With PBEsol, we obtain for the (100) surface of Rh2CoSb [I4/mmm] (5.9 Å film) a density of states N(E) averaged over approximately EF ± 0.2 eV of 1.210 states/eV per atom, a spin polarization near EF of -39.43 % and a maximum site-projected spin moment of 1.601 Bohr magnetons.